Simulation summary

Q: What does EAM (force field) give for Pt2CoFe (Cm, no. 8)?
A: The lowest zone-centre optic mode frequency (negative when imaginary) is 80.22 cm⁻¹.

Q: What does GGA-PBEsol give for Co2IrSc4 (R-3m, no. 166)?
A: The lowest zone-centre optic mode frequency (negative when imaginary) is 120.5 cm⁻¹.

Q: What does GGA-PBEsol give for LaBaNO (R3m, no. 160)?
A: The lowest zone-centre optic mode frequency (negative when imaginary) is 52.32 cm⁻¹.

Q: What does GGA-PBEsol give for BaAg2 (P6/mmm)?
A: The lowest zone-centre optic mode frequency (negative when imaginary) is 69.00 cm⁻¹.

Q: What does GGA-PBEsol give for CaKClBr2 (Cmcm, no. 63)?
A: The lowest zone-centre optic mode frequency (negative when imaginary) is 38.78 cm⁻¹.

Task: estimate the PET-MAD-S 1.6 (machine-learned potential) result for ZrYHCl (R3m, no. 160).
Answer: lowest zone-centre optic mode frequency (negative when imaginary) 86.48 cm⁻¹

Q: What does MACE-MPA-0 (machine-learned potential) give for Cs2CuAuCl6 (I4/mmm)?
A: The lowest zone-centre optic mode frequency (negative when imaginary) is 25.89 cm⁻¹.

Task: estimate the SevenNet-0 (machine-learned potential) result for Cu2Co (P2/m, no. 10).
Answer: lowest zone-centre optic mode frequency (negative when imaginary) 85.81 cm⁻¹

Task: estimate the MACE-MPA-0 (machine-learned potential) result for ZnCuNiRh (F-43m, no. 216).
Answer: lowest zone-centre optic mode frequency (negative when imaginary) 158.8 cm⁻¹

Task: estimate the N12 result for RhYSb (F-43m, no. 216).
Answer: lowest zone-centre optic mode frequency (negative when imaginary) 122.6 cm⁻¹

Q: What does GGA-PBEsol give for ScSbTe3 (Pnma, no. 62)?
A: The lowest zone-centre optic mode frequency (negative when imaginary) is 21.66 cm⁻¹.

Task: estimate the SevenNet-l3i5 (machine-learned potential) result for CaNiAl (Pbcm).
Answer: lowest zone-centre optic mode frequency (negative when imaginary) 48.76 cm⁻¹

Task: estimate the GGA-PBEsol result for CuRuYLa (F-43m, no. 216).
Answer: lowest zone-centre optic mode frequency (negative when imaginary) 68.70 cm⁻¹

Q: What does EAM (force field) give for Pd4MoW (P4/mmm, no. 123)?
A: The lowest zone-centre optic mode frequency (negative when imaginary) is 48.01 cm⁻¹.

Task: estimate the SevenNet-l3i5+D3(BJ) (machine-learned potential) result for Mo3CsTe3 (P6_3/m, no. 176).
Answer: lowest zone-centre optic mode frequency (negative when imaginary) 38.46 cm⁻¹

Task: estimate the PET-OMat-S (machine-learned potential) result for Sr2Ir2CuSi3 (Amm2).
Answer: lowest zone-centre optic mode frequency (negative when imaginary) 91.74 cm⁻¹

Q: What does MACE-MPA-0 (machine-learned potential) give for TiMo11 (Cmmm)?
A: The lowest zone-centre optic mode frequency (negative when imaginary) is 142.9 cm⁻¹.

Q: What does GGA-PBEsol give for CuRbCs4Sb2 (R-3m, no. 166)?
A: The lowest zone-centre optic mode frequency (negative when imaginary) is 28.86 cm⁻¹.

Task: estimate the GGA-PBEsol result for InCuPdTi (F-43m, no. 216).
Answer: lowest zone-centre optic mode frequency (negative when imaginary) 115.4 cm⁻¹

Q: What does GGA-PBEsol give for GeSb2Se2Te2 (R-3m)?
A: The lowest zone-centre optic mode frequency (negative when imaginary) is 36.44 cm⁻¹.

Q: What does EAM (force field) give for Co3Pd (Pm-3m)?
A: The lowest zone-centre optic mode frequency (negative when imaginary) is 163.4 cm⁻¹.

Q: What does r²SCAN give for CuAgF6 (R-3, no. 148)?
A: The lowest zone-centre optic mode frequency (negative when imaginary) is 132.7 cm⁻¹.

Q: What does GGA-PBEsol give for AgPd2Ti2 (P4/mbm, no. 127)?
A: The lowest zone-centre optic mode frequency (negative when imaginary) is 60.26 cm⁻¹.

Q: What does GGA-PBEsol give for CoS2Cl2 (C2/m, no. 12)?
A: The lowest zone-centre optic mode frequency (negative when imaginary) is 42.88 cm⁻¹.

Q: What does SevenNet-0+D3(BJ) (machine-learned potential) give for Li2MnTeO6 (C2)?
A: The lowest zone-centre optic mode frequency (negative when imaginary) is 33.31 cm⁻¹.

Task: estimate the rVV10 result for AgBrCl (Cm).
Answer: lowest zone-centre optic mode frequency (negative when imaginary) 69.96 cm⁻¹

Q: What does GGA-PBEsol give for Al7Ta6 (R-3m, no. 166)?
A: The lowest zone-centre optic mode frequency (negative when imaginary) is 80.03 cm⁻¹.

Task: estimate the rev-vdW-DF2 result for NaTaOCl4 (C2/m).
Answer: lowest zone-centre optic mode frequency (negative when imaginary) 19.41 cm⁻¹

Task: estimate the GGA-PBEsol result for Y2PtAs2 (P63mc).
Answer: lowest zone-centre optic mode frequency (negative when imaginary) 50.88 cm⁻¹

Q: What does GGA-PBEsol give for GaIn4AsSb4 (Imm2, no. 44)?
A: The lowest zone-centre optic mode frequency (negative when imaginary) is 32.67 cm⁻¹.

Q: What does PET-OMat-S (machine-learned potential) give for Hf2Co6B (Fm-3m)?
A: The lowest zone-centre optic mode frequency (negative when imaginary) is 90.10 cm⁻¹.

Q: What does GGA-PBEsol give for In2Ir (Fm-3m, no. 225)?
A: The lowest zone-centre optic mode frequency (negative when imaginary) is 146.2 cm⁻¹.